With r²SCAN+rVV10, we obtain for C10H22N4S2 (space group P21/c) an electron m* (∥ b) of 1.3 m0, a m_e* (18° from [001]) of 1.7 m0 and an effective electron mass at 18° to the a* axis of 2.6 m0.
With r²SCAN, we obtain for orthorhombic Sr6PtC2N7 (space group P2_12_12, No. 18) a calculated bandgap of 0.18 eV.
With r²SCAN, we obtain for Cu6ZnGa3 (space group P21/m) an avg. Bader charge (Cu) of -0.11 e, an avg. Bader charge (Zn) of 0.16 e and an avg. Bader charge (Ga) of 0.16 e.
With r²SCAN+rVV10, we obtain for Na2Cu(C5O5)2·6H2O (space group P-1) a net magnetization of 0.029 T.
Calculations on K2TlInSe4 (space group I-4) with r²SCAN+rVV10 shifted to the HSE06 gap yield a long-wavelength refractive index of 2.39, an electronic contribution to the dielectric constant of 5.73, a refractive index at a wavelength of 589 nm of 2.71, a double refraction at long wavelengths of 0.209, an optical anisotropy Δn (589 nm) of 0.233 and a lowest photon energy with direct absorption coefficient α_dir ≥ 1 μm⁻¹ of 1.76 eV.
Calculations on orthorhombic Pt2YGe (space group Cmcm, No. 63) with r²SCAN yield a ħω_p (intraband, unscreened) of 3.68 eV, a minimum unscreened plasma energy over polarizations of 2.94 eV, a lowest plasmon energy of 15.98 eV, a solar absorptance α_s (opaque) of 50 %, a T_vis of a 10 nm film of 24 % and a width of the photon-energy range with hyperbolic dispersion of 0.00 eV.
With r²SCAN, we obtain for orthorhombic Au5PdMg6 (space group Immm, No. 71) a bulk resistivity times mean free path along the axis where the product is largest of 10.8 ×10⁻¹⁶ Ω m².
With r²SCAN, we obtain for MgSc2HfS6 (space group R3) an avg. Bader charge (Mg) of 1.71 e, an avg. Bader charge (Sc) of 1.90 e, an avg. Bader charge (Hf) of 2.28 e and an avg. Bader charge (S) of -1.30 e.
With r²SCAN with spin–orbit coupling, we obtain for Li2CoGaF8 (space group Cmmm) a MAE/V of 1.49 MJ/m³ and a magneto-crystalline anisotropy energy E_MCA of 1.2 meV per magnetic atom.
Calculations on hexagonal CuAgO2 (space group P6_3/mmc, No. 194) with r²SCAN yield a magnetization M of 0.00 μB per atom.
Calculations on monoclinic YbGeI4 (space group C2/m, No. 12) with r²SCAN+rVV10 shifted to the HSE06 gap yield an index of refraction for 589 nm light polarized perpendicular to the bc-plane of 2.31, a refractive index for 589 nm light polarised parallel to the b-axis of 2.59 and a refractive index n in the crystallographic c direction at λ = 589 nm of 2.59.
Calculations on Mg2Pd3Au3 (space group Pmmm) with r²SCAN yield a formation energy per atom of -0.55 eV/atom.
Calculations on cubic Al2Hf3N (space group P4_132, No. 213) with r²SCAN yield an elastic modulus c11 of 290 GPa, an elastic modulus c12 of 93.6 GPa and an elastic modulus c44 of 98.2 GPa.
With r²SCAN+rVV10, we obtain for RaRe2O8 (space group P-3m1) a conduction-band effective mass of 1.80 m0.
Calculations on LaMg4Zn8 (space group I4/mmm) with r²SCAN yield a principal EFG component V_zz at the La site of -4.29 ×10²¹ V/m², an EFG asymmetry parameter η at the La site of 0.00, a magnitude of C_Q(La) of 21.4 MHz, a highest nuclear quadrupole resonance frequency of lanthanum of 4.58 MHz, a principal EFG component V_zz at the Mg site of -0.17 ×10²¹ V/m² and an EFG asymmetry parameter η at the Mg site of 0.13.
With r²SCAN+rVV10, we obtain for triclinic ScHg2KCl8 (space group P-1, No. 2) a magnitude of C_Q(Sc) of 25.0 MHz and a highest nuclear quadrupole resonance frequency of scandium of 5.21 MHz.